Computed values

According to DFT-HSE06, Hf2Sn4Ta2O13 (P1) has a calculated minimum direct band gap of 2.62 eV and a calculated band gap including spin-orbit coupling of 2.22 eV.